First-principles data

## Mg₂Sc₂Ti (I4/mmm), shear strain of +1.5% between the [001] and [110] directions
PET-OMAD-S (machine-learned potential) results
remark: doubtful: it relaxed to a cell whose proportions differ from the given one's by over 8%
energy relative to the unstrained structure: 0.662 meV per atom
shearing stress (τ): 0.661 GPa

## RuCo₄Al₅ (Cmmm), (001)-plane biaxial strain: -0.8%
MACE-MPA-0 (machine-learned potential) results
energy relative to the unstrained structure: 1.587 meV per atom
half-trace of the in-plane stress tensor (compression negative): -2.649 GPa

## Al₆Te₂Se₃S (P3m1), (0001)-plane biaxial strain: -2%
PET-OMAD-S+D3(BJ) (machine-learned potential) results
energy relative to the unstrained structure: 6.735 meV per atom
half-trace of the in-plane stress tensor (compression negative): -2.201 GPa

## WC (P4/nmm), +2.25% biaxial strain in the (100) plane
PET-OMAD-S (machine-learned potential) results
energy relative to the unstrained structure: 18.00 meV per atom
half-trace of the in-plane stress tensor (compression negative): 11.79 GPa

## Pb₃ZrTi₂O₉ (Pm), +0.8% axial strain in the [001] direction
r²SCAN results
energy relative to the unstrained structure: 0.287 meV per atom
longitudinal stress in uniaxial tension (+) or compression (−): 1.200 GPa

## LaPdSi₂ (Cmcm), (001)-plane biaxial strain: +0.75%
HSE results
energy relative to the unstrained structure: 1.127 meV per atom
half-trace of the in-plane stress tensor (compression negative): 1.242 GPa

## Sr₄Zr₃O₁₀ (I4/mmm), +1% axial strain in the [110] direction
GGA-PBEsol results
energy relative to the unstrained structure: 0.787 meV per atom
longitudinal stress in uniaxial tension (+) or compression (−): 1.871 GPa

## Cu₂FeAlO₄ (P3̄m1), (101̄0) in-plane biaxial strain of +3%, no out-of-plane cell relaxation
rigid-ion Morse (force field) results
energy relative to the unstrained structure: 27.93 meV per atom
half-trace of the in-plane stress tensor (compression negative): 12.97 GPa

## Sn3Ge2Si7 (P3m1), +1% biaxial strain in the (11-20) plane
r2SCAN+SOC results
energy relative to the unstrained structure: 2.477 meV per atom
half-trace of the in-plane stress tensor (compression negative): 1.634 GPa

## ordered Ac₂Si₀.₅Ge₀.₅I₂ (P2/m), (001) in-plane biaxial strain of +2.4%, no out-of-plane cell relaxation
rev-vdW-DF2 results
energy relative to the unstrained structure: 9.432 meV per atom
half-trace of the in-plane stress tensor (compression negative): 1.491 GPa

## ordered In₀.₆Al₀.₄Sb₀.₆As₀.₄ (Cm), (001)-plane biaxial strain: +1%
r²SCAN results
energy relative to the unstrained structure: 1.720 meV per atom
half-trace of the in-plane stress tensor (compression negative): 0.920 GPa

## ordered Cu₂CdSn₀.₅Si₀.₅SSe₃ (Cm), uniaxial strain ∥ [001]: +3%, transverse dimensions constant
GGA-PBEsol results
energy relative to the unstrained structure: 5.977 meV per atom
longitudinal stress in uniaxial tension (+) or compression (−): 2.965 GPa

## AuRhO2 (R-3m), +5.4% shear strain between [1-100] and [0001]
GGA-PBEsol results
energy relative to the unstrained structure: 3.740 meV per atom
shearing stress (τ): 1.800 GPa

## ZrTi₂MoN₄ (R3m), (0001)-plane biaxial strain: -1%
GGA-PBEsol results
energy relative to the unstrained structure: 2.931 meV per atom
half-trace of the in-plane stress tensor (compression negative): -4.468 GPa

## C₆H₈N₁₀O₁₀ (P1̄), (001)-plane biaxial strain: -0.5%
PET-OMAD-S+D3(BJ) (machine-learned potential) results
energy relative to the unstrained structure: 0.028 meV per atom
half-trace of the in-plane stress tensor (compression negative): -0.131 GPa

## LiNbO3-type ZnSnO3 (R3c), +2.4% uniaxial strain along [1-100]
PET-OMat-S (machine-learned potential) results
energy relative to the unstrained structure: 4.204 meV per atom
longitudinal stress in uniaxial tension (+) or compression (−): 4.782 GPa

## SnGeSSe3 (P21/m), +4.5% biaxial strain in the (100) plane
optPBE-vdW results
energy relative to the unstrained structure: 32.06 meV per atom
half-trace of the in-plane stress tensor (compression negative): 3.959 GPa

## Ta₄RuCo₇ (P2/m), (001)-plane biaxial strain: +2.4%
SevenNet-0 (machine-learned potential) results
energy relative to the unstrained structure: 8.292 meV per atom
half-trace of the in-plane stress tensor (compression negative): 4.168 GPa

## KNaSr2Cl6 (R3), -1.6% biaxial strain in the (10-10) plane
GGA-PBEsol results
energy relative to the unstrained structure: 1.510 meV per atom
half-trace of the in-plane stress tensor (compression negative): -0.421 GPa

## Bi₂OS₂ (P4/nmm), (001) in-plane biaxial strain of -2.25%, no out-of-plane cell relaxation
PET-MAD-S 1.6+D3(BJ) (machine-learned potential) results
energy relative to the unstrained structure: 15.20 meV per atom
half-trace of the in-plane stress tensor (compression negative): -5.284 GPa

## TiSSe, isolated sheet, +1% in-plane uniaxial strain perpendicular to the shortest lattice vector
SevenNet-l3i5 (machine-learned potential) results
energy relative to the unstrained structure: 0.604 meV per atom
uniaxial stress as force per unit width (positive for tension): 0.553 N/m

## MoPd4 (I4/m), +3% biaxial strain in the (001) plane
MACE-MPA-0 (machine-learned potential) results
energy relative to the unstrained structure: 14.38 meV per atom
half-trace of the in-plane stress tensor (compression negative): 4.646 GPa

## LuYTl₆ (P4/mmm), shear strain of +3% between the [100] and [001] directions
MACE-MPA-0 (machine-learned potential) results
energy relative to the unstrained structure: 1.897 meV per atom
shearing stress (τ): 0.757 GPa

## TiIrCu₄ (F4̄3m), (001)-plane biaxial strain: -1.2%
r²SCAN results
remark: doubtful
energy relative to the unstrained structure: 3.919 meV per atom